[HSE] Ge3C (C2/m): computed band gap = 0.00 eV
[r²SCAN] ordered Sr0.25Ca0.75NiC (I-42m, #121): volume = 16.3 Å³ per atom
[r²SCAN] Ag3AuY2 (P4mm, #99): density = 9.143 g/cm³, mean distance to the nearest neighbour = 2.991 Å, lattice constant a = 3.726 Å, lattice constant c = 9.136 Å, mean distance from the Y site to its 10 nearest neighbours = 3.048 Å
[r²SCAN] CsRbCa2Bi2 (P4mm): lowest optical phonon at the zone centre (negative if imaginary) = 42.00 cm⁻¹, mean lattice thermal conductivity at 300 K = 1.199 W/(m K), lattice thermal conductivity across the c axis at 300 K = 1.504 W/(m K), lattice thermal conductivity along the c axis at 300 K = 0.591 W/(m K), mean lattice thermal conductivity at 300 K with a single isotope of each element = 1.225 W/(m K)
[HSE] BaHgBiH (P4/nmm): lowest optical phonon at the zone centre (negative if imaginary) = 23.40 cm⁻¹
[DFT-LDA] In2MgP2 (R-3m, #166): density of states within about 0.2 eV of the Fermi level = 0.086 states/eV per atom
[r²SCAN] HfBi2SrO6 (R3, #146): mean electron mass = 1.00 electron masses
[GGA-PBEsol] ZrHf5O3 (P31m, #157): energy of formation = -1.79 eV per atom
[GGA-PBEsol] ZrTa3C4 (Pm-3m): lattice constant a = 4.490 Å, density = 12.52 g/cm³, mean distance to the nearest neighbour = 2.245 Å
[HSE] InScMg2 (P4/mmm, #123): volume = 22.1 Å³ per atom
[MACE-MPA-0 (machine-learned potential)] ScGd3O (Pm-3m, #221), +2.4% biaxial strain in the (001) plane (remark: not the ground state; without LO-TO splitting): top optical phonon = 332 cm⁻¹
[r²SCAN] δ1-molybdenum mononitride: lattice constant a = 2.862 Å, lattice constant c = 2.841 Å, density = 9.063 g/cm³, mean distance to the nearest neighbour = 2.179 Å [observed: a = 2.87, c = 2.81 Å (Bh); MoN (hexagonal): density = 9.2 g/cm³ (298 K)]
[r²SCAN] LuNa3Br6 (R3, #146) (remark: without LO-TO splitting): top optical phonon = 173 cm⁻¹
[SevenNet-0 (machine-learned potential)] Mo3NbCN (Imm2, #44) (remark: without LO-TO splitting): top optical phonon = 557 cm⁻¹
[r²SCAN] Sb2SO6 (C2/c, #15), -1.5% biaxial strain in the (010) plane: energy relative to the unstrained cell = 1.073 meV/atom, mean in-plane stress, positive in tension = -0.828 GPa
[GGA-PBEsol] Ag5AuO4 (C2/m): density of states within about 0.4 eV of the Fermi level = 0.510 states/eV per atom, shear modulus (Hill average) = 9.90 GPa, Young's modulus (Hill average) = 27.87 GPa, highest zone-centre vibration of the computed cell = 590.0 cm⁻¹, energy of mixing from Au3O2 and Ag3O2 in the R-3m structure = -10.94 meV/atom, Poisson's ratio (Hill average) = 0.407